{"formula": "2H-CuGaO2", "case": "uniaxial [0001] strain of +1%", "xc": "PBEsol+D3(BJ)", "remark": "doubtful", "hole effective mass (harmonic mean over directions) [m_0]": 3.697}
{"formula": "Al1 In1 Mg1 O6 Sn1", "sg": "R3", "xc": "r²SCAN", "remark": "doubtful", "hole effective mass (harmonic mean over directions) [m_0]": 1.748}
{"formula": "In1 K1 P2 S7", "sg": "C2", "xc": "DFT-LDA", "remark": "doubtful", "hole effective mass (harmonic mean over directions) [m_0]": 1.139}
{"formula": "ordered AlP0.25As0.75", "sg": "Amm2", "xc": "GGA-PBEsol", "hole effective mass (harmonic mean over directions) [m_0]": 0.255, "Voigt–Reuss–Hill shear modulus [GPa]": 40.94, "VRH-averaged elastic modulus E [GPa]": 104.1, "Poisson's ratio ν_H in the Hill approximation": 0.271, "Vickers hardness (empirical model) [GPa]": 6.181}